Crystal	Theory	Remark	Atomic exchange rate per path, adatom with surface atom, at 25 °C [s⁻¹]	Atomic exchange rate per path, adatom with surface atom, at 100 °C [s⁻¹]	Atomic exchange rate per path, adatom with surface atom, at 250 °C [s⁻¹]	Atomic exchange rate per path, adatom with surface atom, at 400 °C [s⁻¹]
a single Cu adatom on Cu(111) with Mo in a quarter of its top layer	transition-state theory on r2SCAN+rVV10 with PBEsol's prefactor	not checked against measurements; the added element's arrangement is assumed; the prefactor is assumed, and may be tenfold off	910	72000	1e+07	1.6e+08